DFT results

* Mo2SSe2Te in Cm, As substituting for Te (site 2 of 2), 1 in 4: HSE06+D3(BJ) calculated highest occupied to lowest unoccupied eigenvalue gap 0.000 eV
* tetragonal CrB in I41/amd: HSE electronic density of states near the Fermi level (within about 0.2 eV) 0.346 states/eV per atom
* KHO in P21/c, (010) surface, film 3.9 angstroms in thickness: HSE specific surface energy 0.17 J/m^2
* Al3Cu2Ag2 in R3m, neutral Cu vacancy (V(Cu)) (next to 6 Al and 6 Cu), 28-site supercell: r²SCAN electronic density of states near the Fermi level (within about 0.4 eV) 0.273 states/eV per atom
* AuURbTe3 in Cmcm, (110) surface, film 8.3 angstroms in thickness: GGA-PBEsol net magnetic moment μ 0.33 μ_B/atom
* trivanadium tetrasulfide in P63/m, Bi replacing vanadium (Bi(V)), 1 in every 12 substituted: r²SCAN c 3.313 angstrom, doped-site bond distance d_avg, averaged over the 8 nearest neighbours 2.842 angstrom, volumetric strain based on volume per atom 8.700 %
* Cr4Mo5 in I4/mmm: HISS electronic density of states near the Fermi level (within about 0.4 eV) 0.407 states/eV per atom
* Al2Au2Zr in P4/nmm, (100) surface, film 6.1 angstroms in thickness: PET-OMat-S (machine-learned potential) specific surface energy 1.24 J/m^2
* ZrSnS4 in C2/m: HISS calculated direct gap Eg,dir 2.468 eV
* GaMo2C in R3m, (11-20) surface, film 9.0 angstroms in thickness: HSE electronic density of states near the Fermi level (within about 0.2 eV) 0.496 states/eV per atom
* CuB2C8N8, neutral C vacancy (site 1 of 3) in a sheet, 19-atom cell: HSE geometric thickness (center to center of the outermost atoms) 8.663 angstrom, mean outward NN displacement Δr around the defect -1.140 angstrom, largest atomic shift in the host crystal 1.140 angstrom
* Cd2MgSe3 in C2/m, Ga replacing Cd (Ga(Cd)) (site 1 of 3), 1 in every 12 substituted: LDA calculated highest occupied to lowest unoccupied eigenvalue gap 0.000 eV